RPBE//rev-vdW-DF2 gives the reaction IrCp(CO)2* → IrCp(CO)* + CO* on Ir(111) precovered with 1.9 (Cp) per nm² (supercell area of 1.61 nm²) (remark: the layer has a lower arrangement that the search missed; the top lies below the separated reactants or products) a transition-state energy referenced to the vapor-phase reactant of -0.75 eV and a ΔEa,app (covered − clean), with gas-phase reference states of 0.68 eV.
PBEsol on rescaled r2SCAN geometries gives cleavage along the (100) plane of barium fluoride [No. 225] (CaF2-type lattice, cut with a step, lateral cell 4.38 by 8.76 Å) (remark: not checked against measurements) a relaxed W_sep (two-surface total, lowest-energy r2SCAN geometry found) of 1.216 J m-2.
PBE0-D3(BJ) on r2SCAN+rVV10 geometries predicts that the reaction Si-H + NH3 → Si-NH2 + H2 of one molecule with one Si-H bond in hydrogenated amorphous silicon, with 10% H (modelled as H12Si108) (mean over 3 typical bonds) (remark: the same calculation in r2SCAN+rVV10 missed its lab check on reaction energies; a learned potential made the glass; some cells of the glass have a lower form) has a reaction energy (relative to the gas-phase molecule and pristine glass, by-product in the gas phase, negative if exothermic) of -0.09 eV.
DFT (r2SCAN) predicts that an In atom (bonded to 4 O and 1 H; to 5 O without the defect; 1.88 Å from the defect) at an O vacancy holding one H (charge +1; as H on metal; the missing O was bonded to 1 In, 1 Ga and 1 Zn; nearest metals Zn at 1.8 Å, In at 2.0 Å, Ga at 2.5 Å, Ga at 3.3 Å and In at 3.7 Å) in amorphous InGaZnO4 quenched at 3 K/ps (remark: such values missed their lab check, which had only other elements; a learned potential made the glass) has a ¹¹⁵In C_Q of -132 MHz and a quadrupolar asymmetry parameter ηQ of 0.64.
r2SCAN+rVV10 predicts that a surface O atom (bonded to Si, and to Sb of the adsorbate; 0.4 Å below the adsorbate-free surface's top heavy atom) beside the adsorbed product of the step O-SbCl2* + Se(SiMe3)2 → O-SbCl(Se(SiMe3))* + SiMe3Cl (earlier: SbCl3 binds at O-H and loses Cl as HCl) on OH-terminated α-cristobalite SiO2(101) bearing 4.9 single Si–OH groups per square nanometer (at a coverage of 0.61/nm²) (remark: the product may have lower forms) has a bond distance R(O–Si) of 1.60 Å and a surface–adsorbate O–Sb bond length of 1.96 Å.
r2SCAN ΔSCF on r2SCAN+rVV10 geometries predicts that an O atom (bonded to C, and to Ti of the surface) of intact adsorbed MeCHO on hydroxylated (001) surface of anatase TiO2 with 4.7 terminal OH groups per nm² (at a coverage of 0.78/nm²) (remark: the real surface's full reconstruction is left out; at best metastable, as a reacted form is lower; less sure, as electrons probably drifted into a level that the hole pulls down) has a binding energy Eb of the oxygen 1s level with respect to the vacuum level of the surface without adsorbates (calibrated to one measured line) of 538.35 eV, an O 1s binding energy shift relative to the substrate peak of 2.70 eV and an O 1s core-level shift from the substrate line (final-state part only) of 1.66 eV.
TASK gives O_i point defect near the interface of a-HfO2 on a-SiO2 (d = 1.0 Å from interface 2 (a-HfO2 side), Hf_2O_1 neighbour shell at q = +2, Hf_2Si_1 at q = -2) (remark: one site in one model; the defect moves or rebonds away from this site; the same calculation in HSE06 missed its lab check) an effective Hubbard correlation energy U of the defect at charge +1 of -1.02 eV and an effective Hubbard correlation energy U of the defect at charge 0 of 2.02 eV.
DFT (r2SCAN) gives a V_O-V_O pair in α-aluminum oxide (M_tot = 1 μ_B at q = +1, M_tot = 0 μ_B at q = 0) (remark: such values missed their lab check) a full width at half maximum of the emission band at 0 K for electron capture at charge +1 of 0.67 eV and a FWHM at 0 K of the luminescence from hole capture by a centre of charge 0 of 0.68 eV.
optB88-vdW//rev-vdW-DF2 gives Al(acac)(CH3)2 adsorbed on Al/Cu-terminated η2-CuAl(001) (axes b < c < a) (acac: acetylacetonate) (remark: the same calculation in rev-vdW-DF2 missed its lab check) an adsorbate binding energy (negative = attractive) of -2.42 eV and a formation energy (reference phases: Al(s), CH4(g), H2O(g), H2(g)) of 1.88 eV.
r2SCAN ΔSCF on r2SCAN+rVV10 geometries predicts that a Cl atom (in Cl4Si2; bonded to Si; one of 4 alike) of reacted Si2Cl6 (split into Cl4Si2 (on O) and 2 × Cl (on Ga)) on bare β-Ga2O3(010) (coverage 0.73 per nm²) (remark: not checked against measurements; the surface is metastable, as it has a lower form; other products may be lower) has an EB(Cl 2p3/2) − EB(Cl 2p3/2, Cl bonded to Si in Si2Cl6 gas) of -1.47 eV, a Cl 2p3/2 CLS in the initial-state approximation, relative to Cl bonded to Si in isolated Si2Cl6 molecules of -0.66 eV and a screening contribution to the Cl 2p3/2 binding energy shift with respect to Cl bound to Si in gaseous Si2Cl6 of -0.81 eV.
r2SCAN+rVV10 gives the band of the antisymmetric Hf-Cl stretch of Cl bonded to Hf (one mode per cell) at the reacting site after the step O-H* + O-HfCl3* → (O)2HfCl2* + HCl (earlier: HfCl4 binds at O-H and loses Cl as HCl) on dimerized Si(100)-(2×1) slab with one Si–OH and one Si–H bond per dimer (all Si–OH on the same side of the row) (1.2 nm² surface cell) (remark: not checked against measurements; the product may have lower forms) an IR band intensity per simulation cell (electric field along the surface normal) of 10 km/mol.
r2SCAN+rVV10 predicts that the reaction Hf(acac)2* + F* + Sn(acac)2(g) → Hf(acac)3* + SnF(acac)(g) at a top Hf atom (originally bonded to 6 F; already out on the surface, 6.3 Å from its lattice site) on fluorinated (-111)-oriented slab of monoclinic HfO2 with 18.3 × 10¹⁴ fluorine atoms per cm² (1.31 nm² cell of a rebuilt version of the surface) (remark: not checked against measurements; crowded by its periodic images; the surface has many rebuilt forms, and lower ones may exist; the surface is metastable, as it has a lower form) has a reaction energy ΔE for taking up the ligand of -0.29 eV.
r2SCAN+rVV10 gives a C atom (in C6H16NSi; bonded to 3 H and C; C-C 1.54 Å; one of 3 alike) of reacted SiH3(NiPr2) (split into C6H16NSi (on Ga and N) and H (on Ga)) on clean (10-10) surface of GaN (at a coverage of 1.01/nm²) (remark: other products may be lower) a bond distance R(C–H) of 1.09 Å and a height h above the top non-H atom of the adsorbate-free slab of 4.3 Å.
DD-PBE0 on HSE06 geometries gives the point defect Ir_i in beta-silicon nitride (charge -2, spin 1/2, about C3h symmetry, nucleus: Ir with 3 Si at 2.45 Å and 3 N at 2.57 Å, part of the defect and with the most spin) (remark: this charge is never the stable one) a Voronoi atomic spin population ρ of 0.359 electrons.
DFT (r2SCAN) predicts that cleavage along the (0001) plane of zinc sulphide [No. 186] (hexagonal wurtzite) (remark: this method missed its lab check; may depend on the slab's thickness; leaves out plastic flow and lattice trapping) has a Griffith fracture toughness K_Ic of 0.411 MPa m^0.5.
r2SCAN+rVV10//rev-vdW-DF2 predicts that the reaction Co(iPr-dad)2* → Co(CH3CH(CH3)NCHCNCH(CH3)CH3)(iPr-dad)* + H* on Co/Si-terminated CoSi(100) precovered with 14.1 Si per nm² (1.56 nm² cell, iPr-dad: 1,4-diisopropyl-1,4-diazabutadiene) (remark: the same calculation in rev-vdW-DF2 missed its lab check on clean surfaces' barriers; the surface itself rearranges; the slab's lower magnetic state isn't used) has a transition-state energy referenced to the vapor-phase reactant of -0.40 eV and a ΔEa,app (covered − clean), with gas-phase reference states of 0.73 eV.
PBEsol on HSE06 geometries predicts that an O vacancy with added 2 H (charge +4; 1.4 Å into the amorphous Al2O3 from the interface; nearest its centre are O at 1.8 Å, H at 2.2 Å and O at 2.2 Å) in a stack of a-Al2O3/a-SiO2 stack (remark: atoms' shifts narrowly missed their lab check; one small model of the interface; includes a wider rearrangement of the stack; an unsure alignment; the passivant doesn't stay bonded at the defect) has an initial-state contribution to the defect-induced Si 2p binding-energy shift of an atom 3.6 Å from the defect's center of 2.61 eV, an initial-state contribution to the defect-induced Al 2p binding-energy shift of an atom 3.8 Å from the defect's center of 0.71 eV, an initial-state contribution to the defect-induced O 1s binding-energy shift of an atom 3.8 Å from the defect's center of 2.38 eV, an initial-state contribution to the defect-induced O 1s binding-energy shift of an atom 3.9 Å from the defect's center of 1.69 eV, an initial-state contribution to the defect-induced Al 2p binding-energy shift of an atom 4.0 Å from the defect's center of 2.99 eV and an initial-state contribution to the defect-induced O 1s binding-energy shift of an atom 4.2 Å from the defect's center of 4.27 eV.
optB88-vdW//rev-vdW-DF2 predicts that the reaction Ti(HN(CH3)2)CpN* → TiCpN* + HN(CH3)2* on N/Ti-terminated TiN(100) (remark: the same calculation in rev-vdW-DF2 missed its lab check) has an activation energy (Ea) relative to the adsorbed reactant state of 1.04 eV.
hybrid DFT (HSE06) predicts that the point defect In_i in zinc blende indium phosphide (M_tot = 1 μ_B at q = +2, M_tot = 0 μ_B at q = +1) (remark: such energies were too low in their lab check) has a photon energy of vertical emission on electron capture at charge +2, if radiative of 0.33 eV, a vertical optical transition energy for electron ionization at q = +1 of 0.71 eV, an Eem^vert (h⁺ capture, initial q = +1) of 0.64 eV and a vertical photoionization energy for hole emission from charge state +2 of 1.02 eV.
HISS gives V_O near the SiO2/Si0.75Ge0.25(110) interface, Si0.75Ge0.25 strained to Si (within a-SiO2, 4.3 Å beyond interface 1, first shell of 2 Si) (remark: one site in one model; shallow levels aren't counted) a charge state stable throughout the band gap of Si0.75Ge0.25 of 0.00 e.
optB88-vdW on rev-vdW-DF2 geometries gives an ordered monolayer of the thiol C11H24OS (R-SH → RS* + H*, R = 11-hydroxyundecyl, H* on a surface anion) on unpassivated (110) face of rutile-structured SnO2 (molecular coverage 3.11 nm⁻², 2 per periodic cell) (remark: this kind of calculation missed its lab check; sensitive to the slab's thickness; such changes were mostly too negative) a vacuum level shift ΔE_vac on coating, excluding band bending of -1.48 eV.
DFT (r2SCAN) gives P-substituted ZnSe (F-43m, 1.56% P occupancy on the Se site, 3.4×10²⁰ cm⁻³) (periodically repeated neutral dopants, lattice constants fixed at the undoped r2SCAN values, no SOC) (remark: the same calculation in HSE06 missed its lab check) a calculated hole-induced band gap change in the pristine host (jellium model, equal carrier density) of 0.009 eV, an optical bandgap increase of the undoped host with as many holes in a homogeneous neutralizing background of 0.195 eV, a hole optical mass in the jellium-doped pure host at equal carrier density of 0.682 m_0 and a ħω_p (unscreened, undoped host with jellium background, equal hole density) of 0.833 eV.
hybrid DFT (HSE06) predicts that a S_O-Sr_Hf pair in baddeleyite-type hafnia (charge -1, spin 1/2, on the O site with 3 Hf at a mean 2.08 Å, about C1 symmetry, nucleus: Hf with 7 O at 2.06 to 2.25 Å and 1 S at 2.73 Å, 2.73 Å from the atom with the most spin) (remark: this charge is never the stable one; the isotropic part lacks core polarization) has a smallest-magnitude principal value of the ¹⁷⁷Hf hyperfine tensor of -10.7 MHz, an intermediate-magnitude principal value of the ¹⁷⁷Hf hyperfine tensor of -11.3 MHz and a hafnium-177 hyperfine interaction tensor eigenvalue farthest from zero of -11.9 MHz.
r2SCAN+rVV10//rev-vdW-DF2 predicts that the reaction Cu(Me-amd)* → Cu(CH3NC(CH3)NCH2)* + H* on Al-terminated θ-CuAl2(001) precovered with 16.4 H per nm² (1.46 nm² cell, Me-amd: N,N'-dimethylacetamidinate) (remark: the same calculation in rev-vdW-DF2 missed its lab check on clean surfaces' barriers; the barrier may be too high, as the path starts above the reactants' lowest state; the surface itself rearranges; the layer rearranges into a higher form than its reference, and a lower one may exist; the search may have missed a lower arrangement of the layer; may include a further rebuilding of the surface) has a transition-state energy referenced to the vapor-phase reactant of -3.48 eV and a ΔEa,app (covered − clean), with gas-phase reference states of 0.79 eV.
DFT (LDA) predicts that single-layer SnS-type SiGeSe2 with upper Si/Se and lower Ge/Se atoms (polar input structure, geometry optimized) (remark: not checked against measurements; another form is lower than the polar one) has an E_VBM − E_vac (top side) of -4.381 eV and a conduction band minimum relative to the top vacuum level of -3.817 eV.
binary-encounter-Bethe (BEB) theory on G0W0 levels//ωB97X-D3(BJ) predicts that gaseous VOF (name: fluorooxovanadium) (remark: not checked against measurements) has a Maxwell-averaged electron ionisation rate coefficient ⟨σv⟩ at Te = 2 eV of 1.3e-16 m³/s, a Maxwell-averaged electron ionisation rate coefficient ⟨σv⟩ at Te = 3 eV of 1.1e-15 m³/s, a Maxwell-averaged electron ionisation rate coefficient ⟨σv⟩ at Te = 5 eV of 7.8e-15 m³/s and a Maxwell-averaged electron ionisation rate coefficient ⟨σv⟩ at Te = 10 eV of 4.2e-14 m³/s.
PBEsol ΔSCF on r2SCAN+rVV10 geometries gives a surface O atom (bonded to 3 Zr, and to Cl of the adsorbate; 0.9 Å below the adsorbate-free surface's top heavy atom) beside intact adsorbed ClF3 on (-111)-oriented monoclinic ZrO2 after surface hydroxylation (4.5 × 10¹⁴ OH/cm² in bridging sites) (at a coverage of 0.75/nm²) (remark: its lab check passed, but had no case like this; at best metastable, as a reacted form is lower) a binding energy Eb of the oxygen 1s level with respect to the vacuum level of the surface without adsorbates (calibrated to one measured line) of 535.41 eV and an O 1s binding energy shift relative to the substrate peak of 0.58 eV.
HISS gives interstitial O2 in an amorphous In–Ga–Zn oxide with atomic ratio In:Ga:Zn = 1:3:2 (mean of void-adjacent sites) (remark: a learned potential made the glass; not checked against measurements; it may sooner change its charge at most sites; a lower hop is often missed; one hop doesn't show how mobile it is; the sites that gave a value needn't be typical) a lowest single-hop migration barrier of O2 in charge state 0 of 1.91 eV.
r2SCAN+rVV10 predicts that the ligand transfer F* + Zn(C2H5)2 → C2H5* + ZnF(C2H5), which hands C2H5 to a top La atom (originally bonded to 9 F) on (0001)-oriented LaF3 surface (1.33 nm² supercell) (remark: this method missed its lab check on barriers; a lower path may exist; the barrier may be largely the molecule's release from another site) has an activation barrier relative to the adsorbed state of 1.76 eV, an ETS − E_separated reactants of 0.94 eV, a reverse activation energy from the adsorbed products of 0.22 eV and a max_(i<j) (Ej − Ei) along the reaction path, including desorption of 2.59 eV.
hybrid DFT (HSE06) predicts that an In vacancy near the interface of HfO2 on In-terminated InAs(001) (1.0 Å into the InAs from interface 2, the lower cation-terminated (001) face of InAs against HfO2, at a site bonded to 2 As + 2 O) (remark: one site in one model; one charge is only metastable; the defect moves or rebonds away from this site; this method missed its lab check) has a (+3/+1) charge transition level above the VBM of amorphous HfO2 of 2.43 eV, an EC − Et (+3/+1, a-HfO2) of 3.12 eV, a thermodynamic charge-state transition energy (+1/0) from the valence band top of InAs of 0.98 eV, a CTL (+1/0) depth below the InAs CBM of -0.73 eV, a (+1/0) charge transition level above the VBM of amorphous HfO2 of 3.13 eV and an EC − Et (+1/0, a-HfO2) of 2.43 eV.
HISS predicts that an O_As-H_i pair in cubic gallium arsenide (M_tot = 0 μ_B at q = +2, M_tot = 1 μ_B at q = +1) (remark: one charge is never the lowest (negative U); such values missed their lab check) has a photon energy of vertical emission on electron capture at charge +2, if radiative of 0.41 eV, a vertical optical transition energy for electron ionization at q = +1 of 1.59 eV, an Eem^vert (h⁺ capture, initial q = +1) of 0.13 eV and a vertical photoionization energy for hole emission from charge state +2 of 1.31 eV.
binary-encounter-Bethe (BEB) theory on G0W0 levels//ωB97X-D3(BJ) predicts that gaseous SeO(OH)2 (name: dihydroxooxoselenium) (remark: this method missed its lab check) has a σ_max (total electron-impact ionization) of 8.91 Å².